Computed values

When orthorhombic AuIn3PAs3 [Amm2, no. 38] is calculated with vdW-DF-cx (remark: doubtful: it includes the strain energy of another functional's geometry), the E_f is 0.0 eV/atom.
When tetragonal BiSbO4 (bismuth antimonate) [I41/a, no. 88] is calculated with PBE, the E_f is -1.3 eV/atom.
When Y3TaO7 [C2221] is calculated with WC (remark: doubtful: it includes the strain energy of another functional's geometry), the E_f is -3.5 eV/atom.
When WTa3SSe7 [P3m1] is calculated with rev-vdW-DF2, the E_f is -0.8 eV/atom.